Relaxed structures from a DFT study of a Si vacancy near the interface of HfO2 on Si(001)

They can include metastable forms and reference structures, such as a clean host or a free molecule. Learned potentials proposed many of the starting structures, and made any amorphous part.

A periodic cell (H4Hf39O90Si103, charge -1, net moment 1 μB), relaxed in r2SCAN:
236
Lattice="10.8885 0 0 0 10.8885 0 -0.3885 -0.5417 31.6355" pbc="T T T"
O 1.404 9.374 0.118
O 1.186 4.136 0.268
Si 7.614 8.367 0.364
Si 0.181 10.447 0.391
Si 5.33 10.691 0.426
Si 2.4 3.061 0.548
Si 5.826 4.955 0.74
Si 10.86 5.17 0.664
Si 2.404 8.209 0.695
Si 7.386 3.095 0.767
Si 9.331 9.442 1.623
Si 1.219 1.297 1.678
Si 6.553 1.21 1.883
Si 9.275 3.987 1.9
Si 3.961 4.098 1.933
Si 6.684 6.796 1.898
Si 3.931 9.482 1.9
Si 1.119 6.75 1.967
Si 10.669 2.551 3.14
Si 2.544 0.01 3.175
Si 5.221 2.608 3.243
Si 10.587 8.169 3.187
Si 2.579 5.447 3.276
Si 8.046 5.455 3.277
Si 5.341 8.181 3.258
Si 6.781 9.683 4.417
Si 1.16 4 4.505
Si 6.612 4.039 4.544
Si 1.141 9.518 4.509
Si 3.869 1.314 4.624
Si 9.307 1.25 4.56
Si 3.932 6.822 4.601
Si 9.358 6.809 4.642
Si 5.316 -0.05 5.875
Si 10.687 -0.046 5.921
Si 2.508 2.697 5.933
Si 7.988 2.672 5.889
Si 5.268 5.412 5.927
Si 10.742 5.397 5.906
Si 2.519 8.166 5.901
Si 7.96 8.225 5.881
Si 9.354 4.048 7.247
Si 6.636 6.816 7.245
Si 3.917 9.508 7.242
Si 1.157 1.33 7.277
Si 6.623 1.328 7.278
Si 3.894 4.056 7.291
Si 1.198 6.769 7.284
Si 9.342 9.49 7.302
Si 2.556 -0.022 8.6
Si 5.267 2.689 8.644
Si 10.701 2.701 8.63
Si 8.006 5.441 8.584
Si 5.252 8.136 8.616
Si 10.708 8.124 8.646
Si 7.984 -0.027 8.658
Si 2.552 5.419 8.668
Si 3.882 1.324 9.997
Si 9.355 1.351 10
Si 1.172 4.044 10.018
Si 6.654 4.092 9.954
Si 3.932 6.78 10.018
Si 9.35 6.753 10.008
Si 1.213 9.503 9.968
Si 6.595 9.49 10.003
Si -0.133 -0.007 11.322
Si 8.011 2.756 11.329
Si 7.941 8.091 11.346
Si 5.224 -0.035 11.368
Si 2.537 2.678 11.382
Si 5.302 5.402 11.363
Si 10.717 5.41 11.393
Si 2.561 8.155 11.351
Si 6.58 1.431 12.615
Si 9.352 9.496 12.574
Si 3.933 4.036 12.713
Si 1.238 6.774 12.713
Si 1.19 1.325 12.784
Si 9.361 4.06 12.784
Si 6.621 6.732 12.796
Si 3.88 9.488 12.78
Si 7.987 0.049 13.8
Si 10.686 8.151 13.95
Si 5.268 2.699 14.124
Si 2.644 5.418 14.087
Si 5.218 8.088 14.135
Si 2.54 -0.028 14.186
Si -0.129 2.728 14.162
Si 7.995 5.374 14.198
Si 6.684 9.597 15.147
Si 9.24 1.321 15.299
Si 9.468 6.769 15.408
Si 1.117 9.421 15.426
Si 1.311 4.095 15.511
Si 3.962 1.306 15.56
Si 6.593 4.026 15.601
Si 3.922 6.726 15.635
Si 8.114 8.347 16.431
Si 10.326 -0.284 16.56
Si 5.555 -0.012 16.747
Si 0.338 5.868 16.719
Si 1.983 7.622 16.658
Si 7.682 2.296 16.783
Si 2.912 2.965 16.887
Si 5.144 5.207 17.105
O 9.178 9.489 17.202
O 6.637 1.111 17.327
O 6.98 7.654 17.328
O 4.031 4.02 17.57
O 10.588 0.428 18.024
H 8.381 2.842 17.973
O 5.007 9.895 17.962
H 2.167 8.053 18.062
O -0.015 5.42 18.232
O 2.345 2.325 18.28
O 5.734 5.76 18.533
Hf 5.979 8.004 19.036
Hf 9.228 10.236 19.314
O 7.721 8.984 19.406
Hf 0.997 1.404 19.464
O 1.678 10.302 19.542
O 3.914 7.898 19.581
Hf 3.684 10.01 19.707
O 10.574 2.845 19.783
O 8.086 0.906 19.887
O 4.334 1.074 19.927
O 8.582 6.152 19.852
O 5.98 3.021 20.041
Hf 10.12 4.864 19.979
Hf 3.944 3.181 20.212
O 10.116 8.752 20.314
O 2.487 4.572 20.485
Hf 6.837 4.962 20.454
O 5.498 9.739 20.623
O 8.511 3.781 20.668
O 6.522 7.131 20.746
O 10.489 0.385 20.785
Hf 6.248 0.91 20.781
O 2.089 1.982 21.067
O 4.822 5.071 21.058
Hf 3.346 6.63 21.146
Hf 8.384 7.858 21.182
Hf 9.215 2.014 21.392
Hf 0.866 9.592 21.483
O 0.356 5.29 21.551
O 1.53 7.658 21.579
O 2.96 10.078 21.635
O 7.644 9.9 21.885
O 7.319 1.944 22.197
O 4.046 2.897 22.241
Hf 1.675 3.826 22.293
O 4.433 7.682 22.335
O 9.153 6.365 22.424
O 6.912 4.95 22.502
O 5.246 0.482 22.643
O -0.216 2.841 22.559
Hf 3.201 0.876 22.752
Hf 5.711 9.13 22.765
O 3.043 5.451 22.94
O 10.209 8.755 22.868
Hf 0.178 6.78 23.011
Hf 5.023 4.548 23.232
O 7.428 7.972 23.248
O 1.092 -0.213 23.252
O 9.238 0.782 23.405
O 2.05 2.28 23.687
Hf 8.635 9.768 23.727
Hf 7.858 6.015 24.032
Hf 0.22 1.502 24.098
Hf 6.799 1.499 24.118
O 0.878 5.057 24.072
O 1.659 7.747 24.343
O 5.968 3.247 24.402
O 6.691 10.367 24.417
O 3.319 -0.231 24.495
O 5.754 6.003 24.521
O 9.954 6.67 24.847
O 4.986 8.607 24.76
Hf 2.631 6.013 24.974
O 3.684 4.266 25.103
O 8.566 4.431 25.236
Hf 1.666 9.592 25.275
O 0.272 2.885 25.547
O 5.157 1.337 25.625
O 8.856 9.63 25.716
O 0.742 0.425 25.794
O 8.009 1.527 25.779
Hf 10.545 4.83 25.791
O 7.677 7.061 25.843
Hf 4.778 10.281 25.92
Hf 5.703 7.271 26.107
Hf 4.416 3.012 26.415
O 3.694 6.853 26.492
O 1.442 5.697 26.574
Hf 9.432 7.789 26.585
O 0.353 8.742 26.704
O 3.048 9.513 26.788
Hf 7.841 3.288 26.887
O 5.984 4.182 26.91
O 6.224 9.194 27.064
Hf 8.027 -0.141 27.344
O 2.543 2.706 27.348
Hf 0.509 1.846 27.369
O 9.82 3.41 27.375
O 9.917 6.016 27.528
O 9.835 0.526 27.865
O 4.515 0.307 27.965
O 7.12 1.688 28.049
O 6.147 6.726 28.113
Hf 2.433 6.712 28.167
O 8.933 8.924 28.219
O 1.455 0.243 28.546
O 3.737 5.277 28.675
Hf -0.055 9.743 28.698
O 4.768 2.939 28.775
O 7.865 4.319 28.761
Hf 3.121 9.952 28.848
Hf 5.903 4.885 28.907
Hf 10.158 4.655 29.042
O 1.621 8.486 28.995
O 0.575 2.995 29.099
O 4.272 8.321 29.143
O 6.932 -0.474 29.206
Hf 2.552 3.627 29.17
O 1.265 5.392 29.198
Hf 6.281 8.464 29.206
Hf 5.659 1.156 29.313
O 7.441 7.333 30.462
O 10.236 10.257 30.513
O 4.378 -0.133 30.589
O 2.79 2.422 30.75
O 5.381 4.843 30.811
H 7.209 2.259 30.9
O 9.791 5.129 30.92
H 2.68 6.97 31.19
O 6.014 8.961 31.52

A periodic cell (H4Hf39O90Si103), relaxed in r2SCAN:
236
Lattice="10.8885 0 0 0 10.8885 0 -0.3885 -0.5417 31.6355" pbc="T T T"
O 1.437 9.278 0.113
O 1.256 4.188 0.301
Si 7.674 8.389 0.395
Si 0.259 10.393 0.363
Si 5.409 10.721 0.449
Si 2.423 3.067 0.574
Si 7.397 3.261 0.665
Si 5.793 5.041 0.722
Si 0.009 5.175 0.69
Si 2.482 8.169 0.715
Si 1.214 1.269 1.656
Si 9.394 9.492 1.664
Si 6.629 1.38 1.813
Si 9.28 3.966 1.904
Si 6.729 6.811 1.924
Si 3.971 9.517 1.91
Si 3.995 4.102 1.966
Si 1.166 6.749 2.008
Si 8.381 0.285 3.006
Si 10.4 2.244 3.057
Si 2.558 0.036 3.185
Si 10.649 8.183 3.218
Si 5.294 2.657 3.291
Si 2.534 5.366 3.319
Si 8.086 5.445 3.304
Si 5.398 8.222 3.269
Si 1.05 3.848 4.501
Si 1.073 9.654 4.546
Si 6.881 9.703 4.484
Si 3.913 1.33 4.623
Si 6.765 3.968 4.616
Si 3.938 6.818 4.608
Si 9.412 6.807 4.654
Si 5.371 -0.007 5.899
Si 2.526 2.694 5.939
Si 10.77 5.368 5.917
Si 2.514 8.221 5.92
Si 8.039 8.224 5.926
Si 10.579 0.17 5.984
Si 8.193 2.559 5.997
Si 5.332 5.403 5.955
Si 3.961 9.526 7.247
Si 6.68 1.344 7.325
Si 1.188 1.364 7.328
Si 3.913 4.072 7.294
Si 9.402 4.065 7.315
Si 1.225 6.775 7.283
Si 6.668 6.836 7.268
Si 9.374 9.552 7.333
Si 2.594 -0.015 8.621
Si 8.03 5.466 8.622
Si 5.282 8.156 8.642
Si 7.999 -0.022 8.723
Si 5.292 2.719 8.662
Si 10.759 2.741 8.701
Si 2.584 5.441 8.686
Si 10.749 8.148 8.654
Si 3.913 1.345 10.018
Si 9.39 1.371 10.032
Si 6.676 4.114 9.979
Si 3.961 6.798 10.038
Si 9.381 6.786 10.029
Si 1.25 9.513 9.988
Si 1.221 4.082 10.07
Si 6.613 9.498 10.05
Si -0.098 0.006 11.345
Si 5.245 -0.015 11.399
Si 2.575 2.698 11.417
Si 8.038 2.776 11.353
Si 5.327 5.421 11.391
Si 10.746 5.443 11.423
Si 7.969 8.105 11.382
Si 2.591 8.168 11.378
Si 6.605 1.451 12.639
Si 9.382 9.515 12.599
Si 3.966 4.054 12.745
Si 1.267 6.796 12.744
Si 1.219 1.341 12.807
Si 9.386 4.083 12.805
Si 6.648 6.746 12.825
Si 3.903 9.506 12.806
Si 8.013 0.068 13.821
Si 10.713 8.172 13.978
Si 2.669 5.433 14.112
Si 2.564 -0.011 14.212
Si -0.106 2.745 14.179
Si 5.299 2.716 14.153
Si 8.018 5.387 14.225
Si 5.243 8.105 14.158
Si 6.707 9.616 15.165
Si 9.262 1.341 15.319
Si 9.491 6.786 15.428
Si 1.333 4.11 15.53
Si 1.142 9.44 15.452
Si 3.986 1.323 15.582
Si 6.62 4.04 15.63
Si 3.945 6.744 15.656
Si 8.132 8.361 16.449
Si 10.346 -0.268 16.575
Si 0.358 5.883 16.734
Si 2.004 7.636 16.679
Si 5.575 0.003 16.766
Si 7.706 2.309 16.81
Si 2.931 2.98 16.909
Si 5.163 5.222 17.122
O 9.198 9.504 17.215
O 6.659 1.123 17.347
O 6.995 7.669 17.34
O 4.048 4.038 17.587
O 10.602 0.448 18.037
H 8.407 2.85 18
O 5.021 9.907 17.976
H 2.184 8.064 18.084
O 0.002 5.431 18.243
O 2.367 2.34 18.304
O 5.752 5.776 18.549
Hf 5.989 8.018 19.048
Hf 9.242 10.248 19.322
O 7.73 9.001 19.419
Hf 1.009 1.414 19.477
O 3.922 7.904 19.591
O 1.684 10.31 19.553
Hf 3.689 10.016 19.717
O 10.588 2.856 19.801
O 8.099 0.915 19.894
O 4.342 1.078 19.943
O 8.59 6.168 19.858
O 5.987 3.031 20.041
Hf 10.126 4.877 19.984
Hf 3.953 3.186 20.217
O 10.127 8.76 20.317
O 2.491 4.574 20.497
Hf 6.842 4.974 20.455
O 5.501 9.742 20.634
O 8.517 3.794 20.67
O 10.5 0.394 20.799
Hf 6.26 0.912 20.784
O 6.53 7.147 20.76
O 2.099 1.985 21.084
O 4.826 5.077 21.063
Hf 3.35 6.633 21.15
Hf 8.396 7.868 21.187
Hf 9.223 2.027 21.396
Hf 0.871 9.595 21.491
O 0.359 5.295 21.559
O 1.533 7.662 21.59
O 2.963 10.088 21.647
O 7.637 9.917 21.899
O 7.325 1.958 22.193
O 4.061 2.898 22.252
Hf 1.674 3.826 22.299
O 4.432 7.686 22.342
O 9.151 6.368 22.429
O 6.913 4.969 22.503
O -0.211 2.842 22.577
O 5.26 0.49 22.654
Hf 3.216 0.888 22.756
Hf 5.711 9.132 22.767
O 3.049 5.448 22.947
O 10.196 8.755 22.864
Hf 0.174 6.782 23.015
Hf 5.035 4.546 23.236
O 1.087 -0.233 23.281
O 7.429 7.984 23.261
O 9.236 0.791 23.415
O 2.053 2.276 23.697
Hf 8.635 9.777 23.731
Hf 7.848 6.027 24.031
Hf 0.225 1.495 24.108
Hf 6.806 1.514 24.107
O 0.875 5.055 24.075
O 6.026 3.277 24.402
O 1.656 7.743 24.355
O 6.686 10.38 24.449
O 3.326 -0.23 24.5
O 5.736 6.014 24.528
O 4.983 8.614 24.767
O 9.946 6.669 24.851
Hf 2.631 6.002 24.961
O 3.682 4.249 25.112
O 8.557 4.438 25.232
Hf 1.685 9.596 25.27
O 5.139 1.374 25.604
O 0.264 2.874 25.564
O 8.88 9.634 25.717
O 0.751 0.415 25.814
O 8.01 1.535 25.782
Hf 10.525 4.817 25.786
O 7.661 7.061 25.855
Hf 4.813 10.305 25.905
Hf 5.683 7.279 26.112
Hf 4.383 3.012 26.447
O 3.669 6.852 26.498
O 1.421 5.667 26.558
Hf 9.419 7.783 26.58
O 0.368 8.713 26.726
O 3.084 9.513 26.791
Hf 7.807 3.307 26.869
O 5.946 4.199 26.921
O 6.25 9.222 27.063
Hf 8.029 -0.118 27.327
Hf 0.496 1.842 27.385
O 2.519 2.712 27.383
O 9.787 3.402 27.382
O 9.907 6.009 27.531
O 9.841 0.511 27.878
O 4.521 0.351 27.956
O 7.12 1.717 28.038
Hf 2.339 6.668 28.123
O 6.128 6.75 28.126
O 8.915 8.911 28.22
O 1.462 0.235 28.556
O 3.68 5.285 28.666
Hf -0.032 9.725 28.663
O 4.755 2.969 28.816
O 7.834 4.348 28.768
Hf 3.155 9.943 28.812
Hf 5.862 4.913 28.905
Hf 10.097 4.64 29.048
O 1.68 8.469 28.986
O 0.537 2.987 29.123
O 6.968 -0.428 29.21
Hf 2.512 3.631 29.2
O 1.208 5.381 29.21
Hf 6.401 8.495 29.196
Hf 5.663 1.183 29.307
O 4.421 8.477 29.27
O 7.528 7.366 30.503
O 10.276 10.18 30.501
O 4.473 -0.01 30.678
O 2.788 2.416 30.772
H 7.218 2.393 30.818
O 5.305 4.969 30.811
O 9.78 5.087 30.96
H 2.777 6.913 31.234
O 6.113 9.012 31.591

A periodic cell (H4Hf39O90Si103), relaxed in r2SCAN:
236
Lattice="10.8885 0 0 0 10.8885 0 -0.3885 -0.5417 31.6355" pbc="T T T"
O 1.407 9.362 0.201
O 1.195 4.139 0.282
Si 7.653 8.349 0.318
Si 0.205 10.468 0.407
Si 5.337 10.685 0.373
Si 2.411 3.072 0.56
Si 7.455 3.19 0.732
Si 5.815 4.978 0.743
Si 10.878 5.178 0.673
Si 2.422 8.191 0.734
Si 9.33 9.451 1.626
Si 1.242 1.309 1.7
Si 6.517 1.314 1.772
Si 9.31 4.016 1.946
Si 6.727 6.819 1.883
Si 3.973 9.509 1.896
Si 3.973 4.096 1.96
Si 1.142 6.732 2.007
Si 7.81 10.641 2.998
Si 2.568 0 3.188
Si 10.674 2.539 3.166
Si 10.596 8.151 3.197
Si 5.569 8.386 3.21
Si 5.228 2.61 3.274
Si 2.656 5.497 3.309
Si 8.046 5.473 3.299
Si 9.216 1.15 4.484
Si 1.197 4.011 4.529
Si 1.149 9.507 4.514
Si 3.982 1.19 4.647
Si 6.622 4.042 4.563
Si 4.068 6.942 4.589
Si 9.255 6.908 4.671
Si 10.65 -0.071 5.901
Si 2.555 2.639 5.95
Si 7.98 2.626 5.878
Si 5.273 5.424 5.936
Si 10.704 5.421 5.922
Si 2.542 8.161 5.903
Si 7.788 8.29 6.004
Si 5.406 10.647 5.994
Si 9.346 4.014 7.237
Si 1.135 1.304 7.261
Si 6.637 1.284 7.3
Si 3.896 4.046 7.291
Si 1.202 6.759 7.28
Si 6.608 6.774 7.327
Si 3.889 9.469 7.319
Si 9.31 9.492 7.324
Si 2.514 -0.033 8.628
Si 5.257 2.667 8.648
Si 10.7 2.684 8.635
Si 8.009 5.388 8.614
Si 10.698 8.102 8.649
Si 7.991 -0.032 8.714
Si 2.541 5.397 8.678
Si 5.22 8.094 8.69
Si 3.863 1.31 10.003
Si 9.362 1.347 10.032
Si 1.164 4.025 10.028
Si 6.642 4.055 9.978
Si 9.346 6.727 10.015
Si 1.186 9.48 9.993
Si 6.585 9.47 10.031
Si 3.903 6.74 10.066
Si 5.206 -0.05 11.381
Si 10.745 -0.024 11.352
Si 2.526 2.662 11.399
Si 8.005 2.736 11.359
Si 5.289 5.367 11.39
Si 10.71 5.389 11.409
Si 2.536 8.131 11.378
Si 7.935 8.064 11.361
Si 6.564 1.41 12.632
Si 9.338 9.473 12.592
Si 3.92 4.01 12.738
Si 1.221 6.751 12.738
Si 1.183 1.306 12.803
Si 9.351 4.045 12.804
Si 6.612 6.707 12.811
Si 3.864 9.47 12.794
Si 7.969 0.025 13.814
Si 10.671 8.132 13.971
Si 5.258 2.676 14.145
Si 2.632 5.397 14.105
Si 5.206 8.068 14.145
Si 2.531 -0.046 14.204
Si -0.14 2.709 14.177
Si 7.984 5.355 14.218
Si 6.668 9.576 15.161
Si 9.225 1.301 15.305
Si 9.454 6.751 15.426
Si 1.106 9.403 15.44
Si 1.297 4.076 15.526
Si 3.95 1.287 15.577
Si 6.582 4.006 15.617
Si 3.91 6.709 15.646
Si 8.1 8.33 16.445
Si 10.313 10.588 16.568
Si 0.326 5.852 16.729
Si 1.972 7.604 16.669
Si 5.541 -0.03 16.759
Si 7.672 2.276 16.796
Si 2.9 2.949 16.9
Si 5.132 5.191 17.114
O 9.165 9.473 17.208
O 6.627 1.09 17.337
O 6.962 7.638 17.337
O 4.018 4.006 17.578
O 10.573 0.418 18.028
H 8.376 2.819 17.983
O 4.99 9.877 17.97
H 2.155 8.034 18.073
O -0.024 5.405 18.241
O 2.337 2.313 18.296
O 5.72 5.746 18.541
Hf 5.96 7.993 19.044
Hf 9.212 10.225 19.318
O 7.704 8.975 19.41
Hf 0.979 1.391 19.471
O 1.658 10.288 19.546
O 3.894 7.883 19.583
Hf 3.663 9.994 19.712
O 10.56 2.833 19.791
O 8.071 0.895 19.889
O 4.316 1.056 19.934
O 8.566 6.143 19.852
O 5.962 3.007 20.035
Hf 10.103 4.853 19.984
Hf 3.927 3.165 20.209
O 10.101 8.739 20.312
O 2.469 4.554 20.488
Hf 6.818 4.95 20.45
O 5.478 9.722 20.625
O 8.492 3.77 20.666
O 10.472 0.372 20.792
Hf 6.233 0.896 20.779
O 6.506 7.122 20.753
O 2.073 1.966 21.075
O 4.804 5.055 21.058
Hf 3.325 6.613 21.143
Hf 8.372 7.844 21.179
Hf 9.197 2.004 21.392
Hf 0.847 9.578 21.486
O 0.34 5.277 21.555
O 1.511 7.644 21.582
O 2.939 10.067 21.641
O 7.622 9.893 21.887
O 7.297 1.939 22.192
O 4.036 2.879 22.243
Hf 1.655 3.809 22.293
O 4.411 7.666 22.331
O 9.135 6.349 22.423
O 6.895 4.94 22.499
O 5.233 0.466 22.646
O -0.234 2.827 22.566
Hf 3.189 0.868 22.749
Hf 5.692 9.111 22.755
O 3.027 5.435 22.939
O 10.182 8.739 22.863
Hf 0.158 6.767 23.009
Hf 5.009 4.53 23.226
O 7.411 7.962 23.249
O 1.065 -0.239 23.268
O 9.213 0.774 23.407
O 2.032 2.262 23.69
Hf 8.615 9.758 23.722
Hf 7.837 6.006 24.024
Hf 0.201 1.486 24.101
Hf 6.785 1.492 24.109
O 0.861 5.045 24.073
O 1.638 7.734 24.348
O 5.975 3.249 24.409
O 6.671 10.359 24.433
O 3.298 -0.244 24.495
O 5.73 5.992 24.515
O 4.964 8.594 24.75
O 9.937 6.661 24.849
Hf 2.613 5.999 24.961
O 3.665 4.248 25.097
O 8.549 4.424 25.232
Hf 1.652 9.584 25.268
O 5.133 1.337 25.599
O 0.25 2.87 25.552
O 8.857 9.624 25.713
O 0.726 0.411 25.804
O 7.998 1.523 25.777
Hf 10.523 4.816 25.787
O 7.655 7.051 25.842
Hf 4.778 10.276 25.895
Hf 5.676 7.257 26.092
Hf 4.392 3.002 26.409
O 3.668 6.837 26.491
O 1.419 5.675 26.567
Hf 9.41 7.777 26.579
O 0.346 8.72 26.725
O 3.048 9.493 26.783
Hf 7.815 3.292 26.871
O 5.953 4.18 26.913
O 6.219 9.19 27.053
Hf 8.02 -0.134 27.324
Hf 0.492 1.839 27.372
O 2.522 2.704 27.356
O 9.793 3.401 27.379
O 9.898 6.006 27.53
O 4.5 0.322 27.934
O 9.823 0.515 27.875
O 7.104 1.697 28.034
Hf 2.374 6.688 28.141
O 6.118 6.718 28.097
O 8.911 8.915 28.218
O 1.444 0.231 28.544
O 3.697 5.285 28.685
Hf -0.062 9.728 28.682
O 4.746 2.949 28.787
O 7.837 4.324 28.764
Hf 3.118 9.937 28.813
Hf 5.872 4.888 28.901
Hf 10.118 4.644 29.043
O 1.629 8.473 29.008
O 0.549 2.986 29.109
O 6.927 -0.459 29.193
Hf 2.525 3.625 29.174
O 1.226 5.382 29.201
O 4.324 8.376 29.188
Hf 6.315 8.469 29.16
Hf 5.637 1.159 29.277
O 7.463 7.319 30.424
O 10.264 10.227 30.524
O 4.383 -0.094 30.584
O 2.795 2.431 30.766
O 5.346 4.861 30.82
H 7.301 2.352 30.884
O 9.786 5.127 30.942
H 2.688 6.97 31.215
O 6.067 8.98 31.534

A periodic cell (H4Hf39O90Si103), relaxed in r2SCAN:
236
Lattice="10.8885 0 0 0 10.8885 0 -0.3885 -0.5417 31.6355" pbc="T T T"
O 1.436 9.389 0.161
O 1.221 4.173 0.298
Si 7.627 8.38 0.33
Si 0.22 10.477 0.37
Si 5.346 10.684 0.371
Si 2.402 3.065 0.559
Si 7.446 3.237 0.654
Si 5.822 5.029 0.721
Si 10.868 5.175 0.672
Si 2.447 8.224 0.717
Si 9.288 9.569 1.598
Si 1.2 1.31 1.704
Si 6.654 1.3 1.685
Si 9.295 3.984 1.936
Si 4.001 4.077 1.928
Si 6.732 6.837 1.908
Si 3.982 9.524 1.919
Si 1.113 6.782 1.963
Si 2.562 0.03 3.185
Si 10.531 2.411 3.18
Si 5.331 2.59 3.241
Si 10.564 8.249 3.198
Si 2.58 5.433 3.287
Si 8.073 5.471 3.294
Si 5.49 8.317 3.288
Si 1.121 3.939 4.507
Si 1.158 9.538 4.528
Si 9.026 0.961 4.583
Si 3.925 1.318 4.612
Si 6.653 4.047 4.566
Si 3.995 6.869 4.587
Si 6.98 9.813 4.636
Si 9.391 6.826 4.652
Si 10.658 -0.07 5.944
Si 7.976 2.629 5.917
Si 2.533 2.69 5.924
Si 5.283 5.419 5.929
Si 10.759 5.385 5.91
Si 2.541 8.166 5.9
Si 5.331 -0.011 5.955
Si 8.03 8.194 5.988
Si 9.372 4.021 7.242
Si 1.157 1.329 7.262
Si 3.9 4.062 7.292
Si 1.223 6.758 7.286
Si 6.64 6.797 7.279
Si 3.929 9.495 7.262
Si 6.62 1.354 7.359
Si 9.392 9.47 7.39
Si 2.551 -0.028 8.598
Si 10.721 2.697 8.639
Si 8.02 5.412 8.592
Si 5.263 8.131 8.642
Si 7.998 -0.031 8.697
Si 5.255 2.713 8.688
Si 2.566 5.416 8.68
Si 10.752 8.095 8.694
Si 3.87 1.321 10.007
Si 9.375 1.351 10.019
Si 1.185 4.04 10.03
Si 6.662 4.096 9.982
Si 9.363 6.727 10.021
Si 3.942 6.774 10.037
Si 1.239 9.495 9.994
Si 6.605 9.483 10.027
Si -0.118 -0.013 11.337
Si 8.023 2.752 11.344
Si 5.223 -0.037 11.375
Si 2.538 2.673 11.4
Si 5.312 5.404 11.386
Si 10.726 5.396 11.411
Si 2.579 8.149 11.374
Si 7.954 8.075 11.355
Si 6.582 1.427 12.619
Si 9.362 9.486 12.579
Si 3.941 4.031 12.725
Si 1.246 6.767 12.724
Si 1.196 1.319 12.801
Si 9.368 4.053 12.801
Si 6.631 6.729 12.815
Si 3.891 9.485 12.797
Si 7.99 0.04 13.798
Si 10.694 8.146 13.959
Si 5.276 2.694 14.133
Si 2.65 5.412 14.096
Si 5.229 8.086 14.149
Si 2.548 -0.032 14.198
Si -0.126 2.719 14.177
Si 8.002 5.367 14.211
Si 6.691 9.597 15.155
Si 9.238 1.312 15.301
Si 9.473 6.765 15.414
Si 1.123 9.417 15.433
Si 1.314 4.09 15.518
Si 3.967 1.304 15.567
Si 6.599 4.02 15.61
Si 3.926 6.723 15.64
Si 8.117 8.341 16.437
Si 10.328 10.598 16.56
Si 0.342 5.865 16.721
Si 1.987 7.618 16.663
Si 5.557 -0.014 16.751
Si 7.686 2.289 16.791
Si 2.914 2.962 16.892
Si 5.146 5.203 17.107
O 9.185 9.481 17.203
O 6.638 1.108 17.335
O 6.978 7.649 17.326
O 4.032 4.018 17.572
O 10.584 0.431 18.019
H 8.393 2.833 17.976
O 5.002 9.89 17.959
H 2.168 8.049 18.067
O -0.013 5.418 18.231
O 2.348 2.324 18.286
O 5.734 5.758 18.532
Hf 5.972 8.004 19.033
Hf 9.224 10.235 19.309
O 7.714 8.986 19.401
Hf 0.99 1.402 19.461
O 1.667 10.298 19.536
O 3.905 7.892 19.574
Hf 3.672 10.004 19.701
O 10.57 2.844 19.782
O 8.575 6.154 19.843
O 8.082 0.904 19.879
O 4.325 1.066 19.924
O 5.971 3.018 20.026
Hf 10.112 4.864 19.974
Hf 3.936 3.175 20.2
O 10.11 8.748 20.305
Hf 6.827 4.96 20.441
O 2.477 4.564 20.48
O 5.487 9.732 20.616
O 8.501 3.78 20.656
O 6.514 7.133 20.743
O 10.482 0.382 20.782
Hf 6.242 0.904 20.768
O 4.812 5.065 21.047
O 2.082 1.975 21.066
Hf 3.334 6.622 21.135
Hf 8.379 7.854 21.171
Hf 9.206 2.014 21.382
O 0.347 5.286 21.546
Hf 0.856 9.586 21.476
O 1.519 7.653 21.574
O 2.949 10.075 21.63
O 7.627 9.903 21.88
O 7.307 1.946 22.18
O 4.044 2.888 22.234
Hf 1.663 3.818 22.284
O 4.42 7.674 22.324
O 9.141 6.358 22.414
O 6.901 4.953 22.489
O 5.242 0.478 22.635
O -0.226 2.835 22.556
Hf 3.197 0.877 22.738
Hf 5.698 9.121 22.748
O 3.033 5.442 22.932
O 10.188 8.748 22.856
Hf 0.164 6.775 23.001
Hf 5.017 4.538 23.217
O 7.416 7.971 23.241
O 1.073 -0.231 23.256
O 9.221 0.782 23.399
O 2.04 2.27 23.681
Hf 8.621 9.767 23.715
Hf 7.84 6.015 24.016
Hf 0.209 1.494 24.09
Hf 6.787 1.5 24.094
O 0.864 5.05 24.064
O 1.644 7.737 24.339
O 5.992 3.26 24.392
O 6.672 10.366 24.425
O 3.307 -0.241 24.48
O 5.732 5.999 24.51
O 4.969 8.6 24.745
O 9.938 6.665 24.839
Hf 2.617 6.001 24.953
O 3.668 4.247 25.09
O 8.549 4.431 25.224
Hf 1.66 9.59 25.255
O 0.254 2.875 25.544
O 5.125 1.35 25.586
O 8.855 9.628 25.704
O 0.731 0.416 25.792
O 7.993 1.524 25.768
Hf 10.523 4.82 25.778
O 7.655 7.057 25.834
Hf 4.783 10.285 25.887
Hf 5.677 7.265 26.088
Hf 4.379 3.003 26.409
O 3.67 6.839 26.484
O 1.419 5.677 26.558
Hf 9.411 7.78 26.569
O 0.347 8.725 26.706
O 3.053 9.503 26.769
Hf 7.808 3.292 26.857
O 5.942 4.175 26.907
O 6.223 9.2 27.05
Hf 8.015 -0.135 27.318
Hf 0.487 1.84 27.362
O 2.519 2.708 27.358
O 9.786 3.401 27.367
O 9.897 6.008 27.52
O 4.502 0.331 27.932
O 9.822 0.518 27.858
O 7.098 1.696 28.027
Hf 2.373 6.686 28.133
O 6.128 6.721 28.096
O 8.913 8.918 28.207
O 1.446 0.234 28.525
O 7.832 4.328 28.749
O 3.691 5.276 28.669
Hf -0.057 9.73 28.658
O 4.747 2.953 28.812
Hf 3.121 9.939 28.804
Hf 5.866 4.89 28.892
Hf 10.107 4.641 29.032
O 1.63 8.474 28.989
O 0.538 2.987 29.102
O 6.929 -0.459 29.198
Hf 2.513 3.624 29.176
O 1.219 5.383 29.197
O 4.324 8.376 29.164
Hf 6.32 8.469 29.163
Hf 5.64 1.161 29.282
O 7.501 7.355 30.443
O 10.27 10.242 30.495
O 4.372 -0.101 30.585
O 2.762 2.406 30.756
H 7.321 2.445 30.807
O 5.34 4.946 30.809
O 9.76 5.083 30.937
H 2.718 6.991 31.209
O 6.012 8.944 31.494
